First-principles data

## Ni8GaGe2 (C2/m, No. 12)
r²SCAN results
electron occupation of the 4s subshell per germanium atom: 1.5
barycentre of the filled part of the Ge 4s band referenced to the Fermi energy: -9.94 eV
electron occupation of the 4p subshell per germanium atom: 3.1
barycentre of the filled part of the Ge 4p band referenced to the Fermi energy: -4.77 eV

## Gd3MnAlS7 (P63)
r²SCAN results
average Bader volume of Gd: 16.7 Å^3
average Bader volume of Mn: 10.7 Å^3
average Bader volume of Al: 4.9 Å^3
average Bader volume of S: 26.9 Å^3

## AgH3F4 (R-3c, No. 167)
r²SCAN + SOC results
SOC-corrected r2SCAN band gap: 2.95 eV

## Ba2Ca2P2Se (I4/mmm)
r²SCAN+rVV10 results
mass density: 3.59 g/cm^3